Cu2C2N2SeS (Pm) by PBEsol+U (remark: doubtful: it includes the strain energy of another functional's geometry) -> enthalpy of mixing ΔH_mix from the R3m end members CuCNS and CuCNSe 1.695 meV/atom